First-principles data

Calculations on CaAu5Ga2 in Immm with DFT (PBEsol) yield an average DOS within approximately ±0.4 eV of the Fermi level of 0.377 states/eV per atom.

With r2SCAN meta-GGA, we obtain for neutral H in an interstitial position in PtPd5 in C2/m (calculated in a cell of 36 atoms) an average DOS within approximately ±0.4 eV of the Fermi level of 1.598 states/eV per atom.